Simulation summary

amorphous Al$_2$O$_3$ film on a monolayer of WSe$_2$, O atom (bonded to 2 Al at 1.74 to 1.84 Å with an angle of 106°; 0.0 Å from the defect's centre; 1.4 Å into the amorphous Al2O3 from the interface) at an O dangling bond (backed by one Al) (charge -1; 1.4 Å into the amorphous Al2O3 from the interface) in a stack / r2SCAN ΔSCF on HSE06+D3(BJ) geometries (remark: atoms' shifts narrowly missed their lab check; one small model of the interface; includes a wider rearrangement of the stack; a bond of the stack has broken) / defect-induced shift in the O 1s binding energy of the same atom -2.03 eV
beta-Ga2O3 (space group C2/m), Hf on Ga's site next to In on Ga's site, charge +1, on the Ga site with 6 O at 1.94 to 2.07 Å, atom: O with 2 Ga at 1.88 to 2.12 Å, 1 Hf at 2.15 Å and 1 In at 2.19 Å, 2.1 Å from the defect / r2SCAN ΔSCF (remark: such values missed their lab check) / O 1s core-level shift relative to the same site in the perfect crystal 0.42 eV / ΔE$_B$(O 1s) relative to the perfect-crystal O site average 0.52 eV / initial-state component of the oxygen 1s XPS chemical shift, referenced to the same crystallographic site in the defect-free host 0.40 eV / core-hole screening component of the oxygen 1s XPS chemical shift vs. the same crystallographic site in the defect-free crystal 0.02 eV
amorphous oxide with a metal composition of In:Ga:Zn = 1:1:2, O atom (neighbours Zn at 2.00 Å (which has 4 O), Zn at 2.02 Å (4 O), Zn at 2.03 Å (4 O), In at 2.17 Å (6 O); 3.62 Å from the defect) at an O vacancy with one H 3.4 Å away (charge -1; as H on metal; the missing O was bonded to 1 Ga and 3 Zn; the metals nearest to the vacant site are Zn at 1.5 Å, Ga at 1.6 Å, Zn at 2.8 Å, Zn at 3.3 Å and Zn at 3.4 Å) / r2SCAN ΔSCF (remark: not checked against measurements; a learned potential made the glass; metals trap two of the electrons, and in HSE06 such forms are almost never as stable as charge +1; without the cell's charged background, about 0.2 eV higher per unit of positive charge) / O 1s chemical shift in binding energy, referenced to the average of all O sites in the defect-free film -0.42 eV
amorphous InGa$_3$Zn$_2$O$_8$ capped with amorphous Al$_2$O$_3$, O atom (bonded to 1 Ga at 1.82 Å, 1 Zn at 1.98 Å and 1 In at 2.08 Å; 1.6 Å from the defect's centre; 3.0 Å into the amorphous InGa3Zn2O8 from the interface) at interstitial H (charge +1; 1.6 Å into the amorphous InGa3Zn2O8 from the interface) in a stack / r2SCAN ΔSCF on HSE06 geometries (remark: atoms' shifts narrowly missed their lab check; one small model of the interface) / O 1s XPS peak shift toward higher binding energy from the average position inside the amorphous InGa$_3$Zn$_2$O$_8$ before the defect is introduced 0.39 eV
bixbyite In$_2$O$_3$ (space group Ia$\bar{3}$), (Zr$_{In}$–Mg$_{In}$) defect complex, charge 0, on the In site with 6 O at 2.18 Å and the In site with 6 O at 2.13 to 2.23 Å, atom: O with 2 In at 2.13 to 2.20 Å, 1 Zr at 2.14 Å and 1 Mg at 2.20 Å, 2.1 Å from the defect / HSE06 ΔSCF on r2SCAN geometries (remark: such values missed their lab check) / O 1s core-level shift (CLS) referenced to the ideal bulk crystal -0.10 eV
amorphous oxide of In and Zn in the atomic ratio 2:1, O atom (neighbours In at 2.08 Å (which has 6 O), In at 2.12 Å (5 O), In at 2.14 Å (5 O)), no defects, quench #4 / LAK ΔSCF on r2SCAN geometries (remark: not checked against measurements; a learned potential made the glass) / O 1s chemical shift in binding energy, referenced to the average of all O sites in the defect-free film -0.63 eV
SiO2 on Si(001), O atom (bonded to 2 Si at 1.64 Å with an angle of 154°; 3.8 Å from the defect's centre; 0.3 Å into the Si from the interface) at a Si dangling bond (backed by three Si, a model of the Pb1 centre) with added S (charge -1; at the interface) in a stack / r2SCAN ΔSCF on HSE06 geometries (remark: atoms' shifts narrowly missed their lab check; one small model of the interface) / defect-induced shift in the O 1s binding energy of the same atom -0.51 eV
a-SiO$_2$ on a-InGaZnO$_4$ (model 2), O atom (bonded to 2 Ga at 1.83 to 1.85 Å and 1 Zn at 2.11 Å; 2.6 Å from the defect's centre; 3.2 Å into the amorphous InGaZnO4 from the interface) at an O vacancy with 2 N in place of 2 O beside it (charge +6; 4.0 Å into the amorphous InGaZnO4 from the interface) in a stack / r2SCAN ΔSCF on HSE06 geometries (remark: atoms' shifts narrowly missed their lab check; one small model of the interface; includes a wider rearrangement of the stack; an unsure alignment; atoms move off their sites; the defect has rebonded away from its first site) / O 1s XPS peak shift toward higher binding energy from the average position inside the amorphous InGaZnO$_4$ before the defect is introduced 1.53 eV